Calculated properties

Crystal & Symmetry & System & Method & Remark & Result \\
\hline
bixbyite scandium sesquioxide & - & - & r2SCAN0 & - & magnetic moment 0.00 μB/atom \\
Mg7Tl2 & P-31m & (2-1-12) surface & r2SCAN & - & E$_{vac}$ − E$_{F}$ 3.74 eV \\
Cr$_{2}$NiS$_{4}$ & C2/m & - & HSE06 & - & calculated minimum vertical gap between the valence and conduction bands 1.65 eV \\
CuHg2AlTe4 & Pmn21 & - & r2SCAN+rVV10 & - & E$_{form}$ -0.27 eV atom⁻¹ \\
Cd4ZnTe5 & I-4 & temperature: 300 & Boltzmann equation in the hybrid HSE06 & - & average lattice thermal conductivity at 300 K (HSE06) 5.1 W/mK; κ$_{L}$ along the lowest-κ direction at 300 K (HSE06, BTE) 4.84 W/mK; lattice thermal conductivity anisotropy ratio κ$_{max}$/κ$_{min}$ at 300 K (BTE, HSE06) 1.08; average fractional linewidth Γ/ω at T = 300 K from the HSE06 phonon BTE 1.75 %; wave-like tunneling fraction of κ$_{L}$ at 300 K from the Boltzmann transport equation with HSE06 2.26 % \\
AlRb$_{2}$H$_{2}$F$_{3}$ & Cmmm & gap: G0W0 & the Bethe-Salpeter equation (on r2SCAN's bands) & - & S$_{1}$ exciton binding energy (BSE) 1.521 eV; energy of the first bright exciton relative to the lowest singlet exciton 0.000 meV; splitting between the lowest singlet and the first non-dark singlet 0.000 meV; total oscillator strength f$_{tot}$ of the first bright exciton 1.49 per nm³; f$_{osc}$ (first bright exciton, optimal polarization) 4.5 per nm³; singlet–triplet exchange splitting of the lowest exciton 618.5 meV \\
Cd3AsI2Cl & Pm & - & HSE06 & - & hole density-of-states effective mass (HSE06) 0.84 m0; electron density-of-states effective mass (HSE06) 0.18 m0; valence band complexity factor N$_{v}$*K* from HSE06 2.4; smallest principal hole effective mass (HSE06) 0.19 m0; m$_{h}$* in the heaviest direction (HSE06) 5.25 m0; minimum vertical separation between the two highest valence bands near the VBM (HSE06) 0.20 eV \\
CsCl-type ZnMn & - & - & r2SCAN+DMFT at 600 K with a fixed double counting, paramagnetic, with an assumed rate for phonons & - & ρ$_{DMFT}$(600 K) 242 μΩ cm \\
BiSc$_{2}$As & P6$_{3}$/mmc & - & r2SCAN+rVV10, for the best-conducting or the mean polarisation & above a zero of ε1 at 0.55 eV that is too damped to count & energy ħω_pl of the lowest plasma resonance (highest-conductivity or mean polarisation) 16.32 eV \\
SrAs2P & C2/m & - & r2SCAN+rVV10 & - & magnetic moment 0.00 μB/atom \\
VHfSi & P4/nmm & - & r2SCAN & - & elastic shear modulus 80 GPa; E 207 GPa \\
chalcopyrite zinc silicon diarsenide & - & - & r2SCAN with spin-orbit coupling & - & overall proportion of VBM spin polarization along one axis from r2SCAN 50 %; conduction-band-edge spin splitting calculated with r²SCAN 0.000 meV; r2SCAN k-linear spin-splitting coefficient at the CBM 0.04 eV Å; Rashba-like share of the spin pattern at the bottom of the conduction band (r2SCAN meta-GGA) 0.00 %; valence-band-edge valley splitting calculated with r²SCAN 0.000 meV \\